DFT results

LAK on r2SCAN geometries gives an O atom (neighbours Ga at 1.88 Å (which has 4 O), Ga at 1.90 Å (4 O), In at 2.12 Å (5 O); 2.72 Å from the defect) at an O vacancy (charge +1; the missing O was bonded to 2 In and 2 Ga; nearest metals In at 2.0 Å, Ga at 2.1 Å, Ga at 2.3 Å, In at 2.6 Å and Zn at 2.9 Å) in non-crystalline InGaZnO₄ (remark: not checked against measurements; a learned potential made the glass; it may ionize in a larger cell; this form is never the stable one in HSE06) an isotropic ¹⁷O hyperfine coupling of -129 MHz, a principal ¹⁷O hyperfine value (smallest in size) of -116 MHz, a principal ¹⁷O hyperfine value (middle in size) of -116 MHz and a principal ¹⁷O hyperfine value (largest in size) of -154 MHz.